Calculations on an In atom (neighbours O at 2.05, 2.07, 2.08, 2.15 and 2.44 Å; nearest metal Zn at 3.00 Å; 4.94 Å from the defect) at an O vacancy (charge +1; the missing O was bonded to 1 In, 1 Ga and 1 Zn; nearest metals Ga at 1.7 Å, Zn at 1.9 Å, In at 2.3 Å, Ga at 2.8 Å and Ga at 3.3 Å) in a-InGaZnO4 at a low density of 5.53 g/cm³ with HSE06 on r2SCAN geometries (remark: a learned potential made the glass; this form is never the stable one in HSE06) yield a local s spin magnetization inside the PAW sphere of 0.003 electrons, a p component of the local spin magnetization in the PAW sphere of 0.004 electrons and an atomic d spin population ρd within the PAW radius of 0.001 electrons. Calculations on an H atom (neighbours Zn at 1.94 Å (which has 4 O), In at 2.17 Å (5 O); nearest O at 2.21 and 2.25 Å) with the most spin in its sphere at interstitial H (charge 0; as H on metal; nearest metals Zn at 1.9 Å, In at 2.2 Å, Ga at 2.2 Å, Ga at 3.1 Å and Ga at 3.3 Å) in amorphous InGaZnO_x (In/Ga/Zn molar ratio 1/3/2) with LAK on r2SCAN geometries (remark: a learned potential made the glass; the structure isn't a minimum in HSE06; this form is never the stable one in HSE06) yield a local s spin magnetization inside the PAW sphere of 0.265 electrons. Calculations on an In atom (neighbours O at 2.06, 2.12, 2.16, 2.19 and 2.20 Å; nearest metal Ga at 2.90 Å; 4.35 Å from the defect) at an O vacancy (charge +1; the missing O was bonded to 2 In and 1 Ga; nearest metals Ga at 1.8 Å, In at 2.2 Å, In at 2.6 Å, In at 3.2 Å and In at 3.4 Å) in non-crystalline In-Ga oxide of metal composition In:Ga = 2:1 with r2SCAN meta-GGA (remark: a learned potential made the glass; it may ionize in a larger cell; this form is never the stable one in HSE06) yield a local s spin magnetization inside the PAW sphere of 0.005 electrons, a p component of the local spin magnetization in the PAW sphere of 0.002 electrons and an atomic d spin population ρd within the PAW radius of 0.000 electrons. With HSE06 on r2SCAN geometries, we obtain for an In atom (neighbours O at 2.06, 2.15, 2.19, 2.23, 2.25 and 2.34 Å; nearest metal Zn at 3.01 Å; 4.73 Å from the defect) at an O vacancy (charge +1; the missing O was bonded to 2 In and 2 Zn; nearest metals In at 2.0 Å, Zn at 2.0 Å, In at 2.5 Å, Zn at 2.6 Å and Zn at 3.5 Å) in amorphous InGaZnO_x (In/Ga/Zn molar ratio 1/1/2) (remark: a learned potential made the glass; this form is never the stable one in HSE06) a local s spin magnetization inside the PAW sphere of 0.002 electrons, a p component of the local spin magnetization in the PAW sphere of 0.000 electrons and an atomic d spin population ρd within the PAW radius of 0.000 electrons.